- ZnO (wurtzite), Ca content 25% of cation sites, (0001) film, biaxial strain ε = -3%, one quasi-random cation arrangement in a Zn$_{36}$Ca$_{12}$O$_{48}$ cell: DFT-LDA (remark: the same calculation in r2SCAN+rVV10 missed its lab check) high-frequency dielectric constant perpendicular to the c axis 4.29, high-frequency dielectric constant parallel to the c axis 4.42
- Li/Zr co-substituted wurtzite GaN with cation-site fractions of 4.17% Li and 8.33% Zr, zero stress, one Ga$_{42}$Zr$_{4}$Li$_{2}$N$_{48}$ special quasirandom structure (SQS): r²SCAN+rVV10 (remark: this method missed its lab check) high-frequency dielectric constant perpendicular to the c axis 5.63, high-frequency dielectric constant parallel to the c axis 5.81
- GaN (wurtzite), B content 16.7% of cation sites, (0001) film, biaxial strain ε = +3%, one quasi-random cation arrangement in a Ga$_{40}$B$_{8}$N$_{48}$ cell: DFT-LDA (remark: the same calculation in r2SCAN+rVV10 missed its lab check) high-frequency dielectric constant perpendicular to the c axis 5.92, high-frequency dielectric constant parallel to the c axis 5.81
- wurtzite Ga$_{0.75}$Sc$_{0.25}$N with charge-compensating vacancies on 2.08% of cation sites and 2.08% of N sites, zero stress, one Ga$_{35}$Sc$_{12}$N$_{47}$ special quasirandom structure (SQS): HSE06 hybrid DFT (remark: the same calculation in r2SCAN+rVV10 missed its lab check) high-frequency dielectric constant perpendicular to the c axis 5.28, high-frequency dielectric constant parallel to the c axis 5.40
- wurtzite Al0.75Sc0.25N with B on 8.33% of the cation sites, (0001) film at +2% biaxial strain, one quasi-random Al32Sc12B4N48 cell: r2SCAN meta-GGA (remark: the same calculation in r2SCAN+rVV10 missed its lab check) high-frequency dielectric constant perpendicular to the c axis 4.90, high-frequency dielectric constant parallel to the c axis 5.10
- AlN (wurtzite), Sc content 41.7% of all cation sites, adjacent basal planes filled in turn by Sc, relaxed lattice, Al$_{28}$Sc$_{20}$N$_{48}$ simulation cell: HSE06 hybrid DFT (remark: the same calculation in r2SCAN+rVV10 missed its lab check) high-frequency dielectric constant perpendicular to the c axis 4.93, high-frequency dielectric constant parallel to the c axis 4.94
- GaN (wurtzite), Lu content 8.33% of cation sites, (0001) film, biaxial strain ε = +3%, one quasi-random cation arrangement in a Ga$_{44}$Lu$_{4}$N$_{48}$ cell: DFT-LDA (remark: the same calculation in r2SCAN+rVV10 missed its lab check) high-frequency dielectric constant perpendicular to the c axis 6.10, high-frequency dielectric constant parallel to the c axis 6.10
- hexagonal wurtzite GaN having Be on 12.5% of its cation sites and compensating vacancies on 4.17% of its N sites, zero stress, one Ga$_{42}$Be$_{6}$N$_{46}$ special quasirandom structure (SQS): HSE06 hybrid DFT (remark: the same calculation in r2SCAN+rVV10 missed its lab check) high-frequency dielectric constant perpendicular to the c axis 4.96, high-frequency dielectric constant parallel to the c axis 5.07
- wurtzite GaN with La on 8.33% of the cation sites, (0001) film at 0% biaxial strain, one quasi-random Ga44La4N48 cell: r²SCAN+rVV10 (remark: this method missed its lab check) high-frequency dielectric constant perpendicular to the c axis 5.82, high-frequency dielectric constant parallel to the c axis 5.95
- Zn$_{0.67}$Mg$_{0.33}$O (wurtzite), Be content 8.33% of cation sites, zero stress, one Zn$_{28}$Mg$_{16}$Be$_{4}$O$_{48}$ special quasirandom structure (SQS): DFT-LDA (remark: the same calculation in r2SCAN+rVV10 missed its lab check) high-frequency dielectric constant perpendicular to the c axis 3.87, high-frequency dielectric constant parallel to the c axis 3.94
- wurtzite AlN with Zn on 16.7% of the cation sites and Ti on 16.7% of the cation sites, (0001) film at -3% biaxial strain, one quasi-random Al32Zn8Ti8N48 cell: r²SCAN+rVV10 (remark: this method missed its lab check) high-frequency dielectric constant perpendicular to the c axis 5.29, high-frequency dielectric constant parallel to the c axis 5.59
- Al$_{0.75}$Sc$_{0.25}$N (wurtzite), La content 4.17% of cation sites, zero stress, one Al$_{34}$Sc$_{12}$La$_{2}$N$_{48}$ special quasirandom structure (SQS): HSE06 hybrid DFT (remark: the same calculation in r2SCAN+rVV10 missed its lab check) high-frequency dielectric constant perpendicular to the c axis 4.80, high-frequency dielectric constant parallel to the c axis 4.94
- silicon-doped wurtzite Al$_{0.75}$Sc$_{0.25}$N (6.25% of the cation sites) with 2.08% compensating cation vacancies, (0001) film, biaxial strain ε = +2%, one quasi-random cation arrangement in an Al$_{32}$Sc$_{12}$Si$_{3}$N$_{48}$ cell: DFT (PBEsol) (remark: the same calculation in r2SCAN+rVV10 missed its lab check) high-frequency dielectric constant perpendicular to the c axis 5.26, high-frequency dielectric constant parallel to the c axis 5.57
- wurtzite AlN with Sc on 33.3% of the cation sites, with the dopants filling whole columns along c, stress-free, Al32Sc16N48 cell: r2SCAN meta-GGA (remark: the same calculation in r2SCAN+rVV10 missed its lab check) high-frequency dielectric constant perpendicular to the c axis 4.97, high-frequency dielectric constant parallel to the c axis 5.15
- wurtzite AlN with Li on 4.17% of the cation sites and Hf on 8.33% of the cation sites, stress-free, one quasi-random Al42Hf4Li2N48 cell: r2SCAN meta-GGA (remark: the same calculation in r2SCAN+rVV10 missed its lab check) high-frequency dielectric constant perpendicular to the c axis 4.46, high-frequency dielectric constant parallel to the c axis 4.68
- Al$_{0.67}$Sc$_{0.33}$N (wurtzite), B content 4.17% of cation sites, zero stress, one Al$_{30}$Sc$_{16}$B$_{2}$N$_{48}$ special quasirandom structure (SQS): r2SCAN meta-GGA (remark: the same calculation in r2SCAN+rVV10 missed its lab check) high-frequency dielectric constant perpendicular to the c axis 5.03, high-frequency dielectric constant parallel to the c axis 5.28
- wurtzite Al0.75Sc0.25N with Si on 8.33% of the cation sites and C on 8.33% of the anion sites, stress-free, one quasi-random Al32Sc12Si4C4N44 cell: r²SCAN+rVV10 (remark: this method missed its lab check) high-frequency dielectric constant perpendicular to the c axis 5.04, high-frequency dielectric constant parallel to the c axis 5.28
- Ca/Hf co-substituted wurtzite AlN with cation-site fractions of 25% Ca and 25% Hf, zero stress, one Al$_{24}$Ca$_{12}$Hf$_{12}$N$_{48}$ special quasirandom structure (SQS): r²SCAN+rVV10 (remark: this method missed its lab check) high-frequency dielectric constant perpendicular to the c axis 5.19, high-frequency dielectric constant parallel to the c axis 5.40
- AlN (wurtzite), In content 33.3% of cation sites, (0001) film, biaxial strain ε = 0%, one quasi-random cation arrangement in an Al$_{32}$In$_{16}$N$_{48}$ cell: DFT-LDA (remark: the same calculation in r2SCAN+rVV10 missed its lab check) high-frequency dielectric constant perpendicular to the c axis 5.33, high-frequency dielectric constant parallel to the c axis 5.58
- wurtzite Al0.75Sc0.25N with Si on 12.5% of the cation sites and compensating vacancies on 4.17% of the cation sites, stress-free, one quasi-random Al28Sc12Si6N48 cell: DFT-LDA (remark: the same calculation in r2SCAN+rVV10 missed its lab check) high-frequency dielectric constant perpendicular to the c axis 5.22, high-frequency dielectric constant parallel to the c axis 5.45
- AlN (wurtzite), Y content 8.33% of cation sites, zero stress, one Al$_{44}$Y$_{4}$N$_{48}$ special quasirandom structure (SQS): r²SCAN+rVV10 (remark: this method missed its lab check) high-frequency dielectric constant perpendicular to the c axis 4.46, high-frequency dielectric constant parallel to the c axis 4.63
- B/La co-substituted wurtzite AlN with cation-site fractions of 12.5% B and 12.5% La, zero stress, one Al$_{36}$B$_{6}$La$_{6}$N$_{48}$ special quasirandom structure (SQS): r²SCAN+rVV10 (remark: this method missed its lab check) high-frequency dielectric constant perpendicular to the c axis 5.03, high-frequency dielectric constant parallel to the c axis 5.13
- Sr/Zr co-substituted wurtzite GaN with cation-site fractions of 25% Sr and 25% Zr, zero stress, one Ga$_{24}$Sr$_{12}$Zr$_{12}$N$_{48}$ special quasirandom structure (SQS): r2SCAN meta-GGA (remark: the same calculation in r2SCAN+rVV10 missed its lab check) high-frequency dielectric constant perpendicular to the c axis 6.21, high-frequency dielectric constant parallel to the c axis 6.21
- In/Y co-substituted wurtzite AlN with cation-site fractions of 16.7% In and 16.7% Y, zero stress, one Al$_{32}$In$_{8}$Y$_{8}$N$_{48}$ special quasirandom structure (SQS): r2SCAN meta-GGA (remark: the same calculation in r2SCAN+rVV10 missed its lab check) high-frequency dielectric constant perpendicular to the c axis 5.08, high-frequency dielectric constant parallel to the c axis 5.24